DFT results

Task: estimate the HSE06+D3(BJ) result for neutral interstitial titanium in Pt$_4$Se$_5$Te$_5$Ti (space group P3m1, no. 156) (supercell size: 45 atoms).
Answer: electronic density of states near the Fermi level (within about 0.4 eV) 0.281 states/eV per atom, spin polarisation near the Fermi level 21.77 %, net spin magnetic moment per cell 3.593 Bohr magnetons and largest atomic spin magnetic moment 1.321 Bohr magnetons

Q: What does DFT (r2SCAN) give for In$_2$Se$_6$Zn$_3$ (space group R3, no. 146)?
A: The calculated band gap is 1.39 eV.